DFT results

polar Pca2₁ phase of ZrO₂ with 18.8 cat.% Fe and compensating vacancies on 4.69% of O sites, stress-free, one Zr₂₆Fe₆O₆₁ SQS, monodomain, 1 = long axis, 3 = polarization direction with fluorite as the nonpolar reference / GGA-PBEsol (remark: not checked against measurements; the gap is narrow, which makes responses unsure) / d33 piezoelectric coefficient: -4.9 pm/V / d31 piezoelectric coefficient: -8.0 pm/V / d32 piezoelectric coefficient: -2.8 pm/V / d15 piezoelectric coefficient: -7.7 pm/V / d24 piezoelectric coefficient: 9.0 pm/V / effective d33,f of a film clamped by its substrate, along c: -7.36 pm/V
amorphous 1:1:2 indium-gallium-zinc oxide, Zn atom (neighbours O at 1.89, 1.93 and 1.94 Å; nearest metal Zn at 2.92 Å; 1.82 Å from the defect) at an O vacancy (charge +1; the missing O was bonded to 1 In, 1 Ga and 2 Zn; nearest metals Zn at 1.8 Å, In at 2.0 Å, Zn at 2.3 Å, Ga at 2.5 Å and Zn at 3.2 Å) / HSE06 on r²SCAN geometries (remark: a learned potential made the glass; it may ionize in a larger cell; this form is never the stable one in HSE06) / integrated s spin density within the atom's PAW sphere: 0.034 electrons / np↑ − np↓ within the atomic PAW sphere: 0.033 electrons / d-projected spin population within the atomic PAW sphere: 0.009 electrons
hexagonal germanium dioxide, vacancy–H complex (V(Ge)–Hᵢ), charge -1, atom: O with 1 H at 1.02 Å and 1 Ge at 1.72 Å, 1.0 Å from the defect / r²SCAN ΔSCF (remark: such values missed their lab check) / EB(O 1s) − EB(O 1s, perfect crystal): -1.39 eV / O 1s BE shift due to initial-state effects, relative to the perfect lattice: -1.69 eV / screening contribution to the O 1s binding-energy shift with respect to the pristine crystal: 0.30 eV
Si-rich hydrogenated amorphous silicon nitride (a-SiN:H, 13 at.% H, Si₅₂N₅₆H₁₆ supercell), reaction Si-H + H2O → Si-OH + H2 of one molecule with one Si-H bond, at one 1.49 Å bond picked for a low transition state, with the attacked Si bonded to 1 H, 2 N and 1 Si, and the leaving H to 1 Si / PBE0-D3(BJ) on r²SCAN+rVV10 geometries (remark: the glass is a bond-switching model) / calculated band gap at Γ of the host cell before the molecule is added: 4.08 eV / calculated Eg(Γ) of the cell in the reactant complex: 4.15 eV / calculated transition-state band gap at Γ: 4.12 eV / calculated product-state energy gap of the cell at the Gamma point: 4.08 eV
first saddle point on the reaction path for Y–O bond rupture by HCl in water-solvated Y(OH)F(H₂O)-OY(OH)₂(H₂O) (cluster model for Y₂O₃), 3 further explicit waters, etchant at 1 mol/L, its parts already together, a path on which the metal first binds the new group; at this point: Y-Cl forms / B3LYP-D4/C-PCM / distance between the central Y and the leaving O: 2.235 Å / magnitude of the imaginary vibrational frequency: 74 cm⁻¹ / bond-forming Y–Cl distance: 3.674 Å / forming bond–leaving group bond angle: 63 °
reaction vtms* → Si(CH3)2(CHCH2)* + CH3* on Al-terminated θ-CuAl2(001), vtms: vinyltrimethylsilane, SiC5H12 / harmonic transition-state theory on rev-vdW-DF2 (remark: this method missed its lab check on barriers) / log10(kf/s⁻¹) at 200 °C: -4.9 / log10(kf/s⁻¹) at 300 °C: -1.9 / log10(kf/s⁻¹) at 400 °C: 0.3 / log10 of the reverse reaction rate per site in s⁻¹ at unit coverages and 300 °C: -1.0 / log₁₀ of the surface reaction probability per collision from the gas phase at 300 °C: -7.4
gaseous Re, name: rhenium atom / ωB97M-V//ωB97X-D3(BJ) (remark: not checked against measurements) / first adiabatic ionization energy: 7.96 eV
rutile TiO₂, (001) epi film at 25% of full lattice-matching strain to IrO₂, sp. gr. P42/mnm, ideal rutile coordinates with a ≤ b / PBEsol on r²SCAN+rVV10 geometries (remark: this method missed its lab check) / ε∞ along a: 7.47 / ion-clamped dielectric constant along b: 7.47 / electronic (ion-clamped) permittivity along c: 8.81
step in which adsorbed CH₃CH₂C(O)CHCHCHCH and adsorbed O react to give adsorbed CH₃CH₂C(O)CHCHCCH and adsorbed OH on Mo(110) / optB88-vdW//rev-vdW-DF2 (remark: the same calculation in rev-vdW-DF2 missed its lab check) / ΔE‡ from the separately adsorbed reactants: 1.70 eV
the aqueous cleavage of the Ta-O bond of TaO(OH)2-OTaO(OH)2 (a cluster model of Ta2O5) by acid hydrolysis with H3O⁺, 3 further explicit waters, etchant at 1 mol/L, hydrolysis / r²SCAN-D4/SMD//B3LYP-D4 (remark: this method missed its lab check; the change with temperature is unreliable; the metal has fewer neighbors than in many solids, so may react far more easily than its film; the metal may hold too few waters; ωB97M-V's barriers on metals are below measured ones; forms with a further bridge, which can be much lower, were left out) / lg(k/s⁻¹) per bond from Eyring theory at 80 °C and c(etchant) = 1 mol/L: 1.6 / lg(k/s⁻¹) per bond from Eyring theory at 160 °C and c(etchant) = 1 mol/L: 3.6
amorphous SiN:H containing 20 at.% hydrogen (modeled as Si₄₄N₆₂H₂₆), reaction Si-H + HF → Si-F + H2 of one molecule with one Si-H bond, cleavage of one typical 1.49 Å bond between the attacked Si (bonded to 1 H, 3 N) and H (bonded to 1 Si) / r²SCAN on r²SCAN+rVV10 geometries (remark: not checked against measurements; the glass is a bond-switching model) / energy of the molecular precursor state relative to the gas-phase molecule plus the empty glass: -0.39 eV
amorphous Ga-Zn-O with Ga:Zn = 1:2, Zn atom (bonded to 4 O; 3.33 Å from the defect) at an O vacancy holding one H (charge -1; as H on metal; the missing O was bonded to 1 Ga and 3 Zn; nearest metals Zn at 1.5 Å, Zn at 1.6 Å, Zn at 1.8 Å, Zn at 2.0 Å and Zn at 3.3 Å) / r²SCAN (remark: not checked against measurements; a learned potential made the glass; metals trap two of the electrons, and in HSE06 such forms are almost never as stable as charge +1; without the cell's charged background, about 0.2 eV higher per unit of positive charge; with the core hole its sign may differ) / Zn 1s binding energy shift without final-state effects, relative to the Zn average in the defect-free film: -0.32 eV / initial-state Zn 1s core-level binding energy shift relative to the same atom in the defect-free structure: -0.13 eV
gas-phase reaction BiH2(CF3) → BiH2 + CF3 / a collision-limit estimate on ωB97M-V//PBE0-D3(BJ) (remark: not checked against measurements) / upper-limit estimate of log10(k∞ / s⁻¹) at T = 200 °C: -4.9 / upper-limit estimate of log10(k∞ / s⁻¹) at T = 300 °C: -0.9 / upper-limit estimate of log10(k∞ / s⁻¹) at T = 400 °C: 1.8
the reaction CH3Cl* → CH3* + Cl* on Si-terminated C54-TiSi2(111) / harmonic transition-state theory on optB88-vdW//rev-vdW-DF2 (remark: the same calculation in rev-vdW-DF2 missed its lab check on barriers) / log10(kf/s⁻¹) at 200 °C: 4.2 / log10(kf/s⁻¹) at 300 °C: 5.7 / log10(kf/s⁻¹) at 400 °C: 6.8 / log10 of the reverse reaction rate per site in s⁻¹ at unit coverages and 300 °C: -4.7 / log₁₀ of the surface reaction probability per collision from the gas phase at 300 °C: -6.8
hydroxylated monoclinic HfO₂(001) surface (7.6 bridging OH/nm²), surface O atom (bonded to H and 2 Hf; accepting an H bond from O, donating an H bond to O; 0.2 Å below the adsorbate-free surface's top heavy atom) beside reacted acetylacetone (enol) (split into C5H7O2 (on Hf) and H (on O)), surface coverage 0.95 nm⁻² / r²SCAN on r²SCAN+rVV10 geometries (remark: other products may be lower) / initial-state Bader charge of O (no core hole): -1.36 e / Bader charge of O with the core hole (hole charge included): -0.86 e
the reaction Si2H6* → SiH3SiH2* + H* on Mo/Si-terminated tetragonal MoSi2(110) / optB88-vdW//rev-vdW-DF2 (remark: the same calculation in rev-vdW-DF2 missed its lab check; it probably has a faster way to split) / ETS relative to the gas-phase reactant: -1.13 eV
H/Si₀.₅Ge₀.₅(100)-(2×1) with two H per dimer (one on each atom), band of the rock of CH3 bonded to N (the 3rd highest in wavenumber of 3 such; 6 modes per cell) at the reacting site after the step Si-H* + Hf(NMe2)4 → Si-Hf(NMe2)3* + HNMe2, cell area 1.2 nm² / rev-vdW-DF2 (remark: one random arrangement of the alloy; the product may have lower forms) / intensity-weighted mean harmonic frequency: 1049 cm⁻¹
the aqueous equilibrium [SnCl3(OH)(H2O)2] ⇌ [SnCl3(OH)2(H2O)]⁻ + H⁺ / ωB97M-V/SMD//B3LYP-D4 with 12 explicit outer waters (remark: this method missed its lab check; the method's mean absolute error on like measurements is 1.6 log units) / pK_a at 25 °C: 5.0 / standard molar Gibbs energy of reaction at 25 °C: 28.8 kJ/mol
the reactant complex of the gas-phase abstraction MoO2F2 + CH3 → MoO2F + CH3F, doublet / ωB97M-V//ωB97X-D3(BJ) (remark: not checked against measurements) / enthalpy relative to the separated reactants at 298 K: -7.8 kJ/mol
amorphous SiO₂ film surface with an areal OH density of 4.1/nm², reaction O-H* + Ru(dmbd)(CO)3 → O-Ru(CO)3(dmbd·H)* (Ru(dmbd)(CO)3 = tricarbonyl(2,3-dimethylbutadiene)ruthenium) at a full inhibitor layer of acetic acid (bound by AcOH + OH* → C2H3O2* + H2O; 3.4 per nm²), less one molecule per cell,, 1.45 nm² surface unit cell, gas-phase pressure of 10 Pa / transition-state theory on HSE06-D3(BJ)//r²SCAN+rVV10 (remark: not checked against measurements; one patch of a glass that a learned potential made; the product can fall back, so it assumes a further step that takes 1 s; the slab has a lower form; with estimated vibrations) / log10 of the net turnover frequency in s⁻¹ at 150 °C, neglecting competing reactions: -11.0 / log10 of the net turnover frequency in s⁻¹ at 250 °C, neglecting competing reactions: -11.7 / log10 of the net turnover frequency in s⁻¹ at 350 °C, neglecting competing reactions: -12.2
reaction Ta(SH)₃(g) + e⁻ → Ta(SH)₂⁻(g) + SH(g) / r²SCAN-D4//ωB97X-D3(BJ) (remark: not checked against measurements; a ground state's spin is unsure; the neutral has a lower form) / thermodynamic threshold energy at 0 K: 2.78 eV
rutile tin dioxide (space group P4₂/mnm), Ca on the Sn site (Ca(Sn)) / HSE / d_min(Ca–O), q = -2: 2.20 Å / Δr(Ca) from the lattice site, q = -2: 0.00 Å
gaseous Sn(NH2)4, name: tetraamidotin / ωB97X-D3(BJ) / Hirshfeld atomic charge of Sn: 0.68 e / Hirshfeld partial charge of each amido group: -0.17 e
the third transition state in the aqueous cleavage of the Si-Sn bond of SiH3-SnH3 (a cluster model of SiGeSn) by OH⁻, 3 further explicit waters, etchant at 1 mol/L, associative path; at this point: H transfer / ωB97M-V/SMD//B3LYP-D4 / intrinsic atomic orbital (IAO) charge on the Si center: 1.01 e / IAO-derived partial atomic charge on the Sn being displaced: 0.23 e
clean m-ZrO₂ (1̄11) surface, etch step CH2F2(g) → CH2F (on 1 O) + F (on 1 Zr) (CH2F2 breaking its C-F bond), 1.33 nm² surface cell / RPBE//r²SCAN+rVV10 (remark: not checked against measurements) / intrinsic activation barrier (referenced to the adsorbed reactants): 1.40 eV / transition state energy ETS referenced to the free reactants: 1.46 eV / Ea,rev: 2.74 eV / overall energy barrier (largest rise from any state to a later one): 1.46 eV
one Ag atom on free-standing pristine graphene, at 6% biaxial tension / r²SCAN+rVV10 (remark: this method missed its lab check) / binding energy at the most stable site, relative to the free atom (positive = bound): 0.36 eV / transition-state energy relative to the isolated atom, for passage through the sheet: 7.90 eV / adsorption energy at the most stable site relative to bulk Ag, negative if more stable than the bulk: 2.81 eV / transition-state energy of through-layer migration, bulk silver as reference: 11.07 eV
gaseous Ta, name: tantalum atom / ωB97M-V//ωB97X-D3(BJ) (remark: not checked against measurements; an atom's spin-orbit lowering may be too small) / first adiabatic ionization energy: 7.71 eV
Na2PdH2 (space group I4/mmm), r2SCAN structure / GGA-PBEsol / a-axis ρ₀λ figure of merit in the constant-mean-free-path approximation: 36.8 ×10⁻¹⁶ Ω m² / c-axis ρ₀λ figure of merit in the constant-mean-free-path approximation: 535 ×10⁻¹⁶ Ω m² / resistivity-mean free path product ρλ in the constant-λ approximation (from the orientationally averaged conductivity): 53.3 ×10⁻¹⁶ Ω m²
adsorbed Co(PF₃)₂ on Al/Co-terminated CoAl(110) / r²SCAN+rVV10//rev-vdW-DF2 (remark: the same calculation in rev-vdW-DF2 missed its lab check; the slab's lower magnetic state isn't used) / formation energy w.r.t. Co(s) + HF(g) + PH₃(g) + H₂(g): -4.85 eV
gaseous NiO2, name: nickel dioxide / ωB97M-V//ωB97X-D3(BJ) (remark: a ground state's spin is unsure) / O 2p character of the excess-electron orbital in the relaxed anion: 90 % / Ni 3d character of the excess-electron orbital in the relaxed anion: 8 % / root-mean-square orbital radius r_rms of the excess electron (relaxed anion): 1.1 Å
amorphous 1:3:2 indium-gallium-zinc oxide, O atom (bonded to 1 In and 2 Ga; 3.64 Å from the defect) at an O vacancy holding one H (charge -1; as H on metal; the missing O was bonded to 3 Ga; nearest metals Ga at 1.6 Å, Ga at 1.8 Å, Ga at 2.1 Å, Ga at 3.4 Å and Ga at 3.6 Å) / HSE06 on r²SCAN geometries (remark: such values missed their lab check; a learned potential made the glass; metals trap two of the electrons, and in HSE06 such forms are almost never as stable as charge +1) / C_Q(¹⁷O): 2.50 MHz
Lu-substituted Ga₀.₇₅Sc₀.₂₅N in the zinc blende structure, with a Lu cation site fraction of 4.17%, relaxed lattice parameters and positions (zero stress), one Ga₃₄Sc₁₂Lu₂N₄₈ SQS, no configurational averaging / r²SCAN+rVV10 / ECN of Ga: 4.0 / mean bond length around Ga: 1.962 Å / ECN of Sc: 4.0 / mean bond length around Sc: 2.072 Å / ECN of Lu: 4.0 / mean bond length around Lu: 2.146 Å